Simulation summary

compound & space group & system & method & remark & result \\
\hline
HfO₂(001) (monoclinic, hydroxylated, 7.6 bridging OH/nm²) & - & band of the O-H stretch of hydrogen-bonded OH bonded to two Hf (the higher in wavenumber of 2 such; one mode per cell) at the reacting site after the step O-H* + MoO2Cl2 → O-MoO2Cl* + HCl, cell covering 1.1 square nanometres & DFT-PBEsol & the product may have lower forms & mean length of the stretching bonds 1.009 Å \\
diffusion of the Si self-interstitial along the coincidence interface of tetragonal MoSi2(110) with Ru(0001) & - & 7:19 interface supercell, azimuthal rotation 4.2°, misfit strain of 1.6% and 1.3% taken up by Ru & DFT-PBEsol & the same calculation in r2SCAN missed its lab check; an idealized interface; metastable, as the host can rebuild around the defect; the defect probably lies lower away from the interface & segregation energy from the same defect in bulk MoSi2 (negative if bound) -2.83 eV \\
CH3CH2I adsorbed on Mo(110) precovered with 1.7 C6H6 per nm² & - & 1.75 nm² cell & optB88-vdW//rev-vdW-DF2 & the same calculation in rev-vdW-DF2 missed its lab check on clean surfaces & adsorption energy (negative if bound) -1.34 eV \\
Al7 B1 N8 & No. 8 & argon in an interstitial position (Arᵢ), ordered compound, μ_i set to the pure elements & DFT-HSE06 & a lower state may be missing; not checked against measurements & formation energy with Fermi level in mid gap 7.96 eV; most stable charge with Fermi level in mid gap 0.00 e; formation energy with Fermi level at valence band top (charge +4) 1.98 eV; formation energy with Fermi level at valence band top (charge 0) 7.96 eV; formation energy with Fermi level at valence band top (charge -1) 11.79 eV; formation energy with Fermi level at valence band top (charge -2) 15.77 eV \\
bare GaSb(110) slab & - & recoil ejection of Ga from the surface, gallium at a depth of 0.77 Å from the slab's highest atom, attached through 3 Ga–Sb bonds, recoiling perpendicularly outward, 0 K, 1.58 nm² cell & DFT-r2SCAN & - & mean length of its Ga-Sb bonds to the surface (before the kick) 2.63 Å; Bader charge of the kicked Ga (before the kick) 0.32 e; mean Bader charge of the Sb bonded to it (before the kick) -0.30 e \\
baddeleyite (zirconium(IV) oxide) & - & complex formed by nitrogen on the oxygen site and tantalum on the zirconium site (N_O–Ta_Zr), charge +1, spin 1/2, on the O site with 3 Zr at a mean 2.09 Å, about C1 symmetry, nucleus: Zr with 6 O at 2.03 to 2.26 Å and 1 N at 2.25 Å, 2.25 Å from the atom with the most spin & PBEsol on HSE06 geometries & not checked against measurements; this charge is never the stable one & quadrupole coupling eQVzz/h of ⁹¹Zr -25.3 MHz \\
breakdown of HfH(NH)Cl already adsorbed on Hf/N-terminated HfN(100) into HfHCl* and NH* & - & - & r2SCAN+rVV10//rev-vdW-DF2 & the same calculation in rev-vdW-DF2 missed its lab check & activation barrier from the adsorbed reactant 2.44 eV \\
(101)-oriented alpha-cristobalite SiO₂ with 4.9 Q3 Si-OH surface sites per nm² & - & band of the bend of OH bonded to Si and Y (one mode per cell) at the reacting site after the step Y-O-H* + HfCl4 → Y-O-HfCl3* + HCl (earlier: YCp3 binds at O-H and loses Cp as CpH, then H2O replaces the grafted group's Cp with OH, releasing CpH (twice)), cell covering 1.6 square nanometres & DFT-PBEsol & such values missed their lab check in r2SCAN+rVV10; another conformer than in r2SCAN+rVV10; one OH had gained or lost an atom beforehand, which the equation doesn't show; the product may have lower forms & harmonic wavenumber 981 cm-1 \\
bare (0001)-oriented Ru & - & band of the antisymmetric Ru-B stretch of B bonded to three Ru (mixed with the antisymmetric stretch of H bonded to B and Ru; the higher in wavenumber of 2 such; one mode per cell) at the reacting site after the step BH3 → BH2* + H*, cell covering 1.0 square nanometres & rev-vdW-DF2 & the product may have lower forms & mean length of the stretching bonds 2.083 Å \\
Cl-capped Si(111) with Cl bonded 1:1 to the top-layer Si atoms & - & surface Si atom (bonded to 3 Si, and to O of the adsorbate; 2.8 Å below the adsorbate-free surface's top heavy atom) beside reacted H2O2 (split into H2O (with no bond to the surface) and O (on Si)), adsorbed at a surface density of 0.87 × 10¹⁴ per cm² & r2SCAN on r2SCAN+rVV10 geometries & other products may be lower & Bader charge of Si (ground state) 0.82 e; Bader charge of Si (with the core hole, counting its charge) -0.37 e \\
adsorbate-free W (110) facet & - & intact adsorbed SiCl4, adsorbed at a surface density of 0.88 × 10¹⁴ per cm² & r2SCAN on r2SCAN+rVV10 geometries & at best metastable, as a reacted form is lower & work function with the adsorbate 4.04 eV \\
tetragonal rutile tin(IV) oxide & - & complex formed by gallium on the tin site and zinc on the tin site (Ga_Sn–Zn_Sn), charge -2, spin 1/2, about Cs symmetry, nucleus: Ga with 6 O at 1.93 to 2.09 Å, part of the defect, 2.09 Å from the atom with the most spin & DD-PBE0 on HSE06 geometries & the isotropic part lacks core polarization & isotropic ⁶⁹Ga hyperfine coupling a -46.1 MHz; axial ⁶⁹Ga hyperfine coupling b (A∥ = a + 2b) -0.36 MHz \\